Simulation summary

Calculations on the reaction O-H* + SiH3(NsBu2) → O-SiH2(NsBu2)* + H2 (first ligand exchange; NsBu2 = di-sec-butylamido) on hydroxylated α-cristobalite SiO2(101) (single silanols, 4.9 OH/nm²) (simulation box cross-sectional area: 1.63 nm2) with transition-state theory on HSE06-D3(BJ)//r2SCAN+rVV10 (remark: r2SCAN+rVV10 missed its lab check on barriers) yield a log10 k for the surface reaction of the adsorbed reactant (k in s⁻¹, 100 °C) of -7.9, a log10 k for the surface reaction of the adsorbed reactant (k in s⁻¹, 200 °C) of -3.7, a log10 k for the surface reaction of the adsorbed reactant (k in s⁻¹, 300 °C) of -0.9 and a log10 k for the surface reaction of the adsorbed reactant (k in s⁻¹, 400 °C) of 1.0.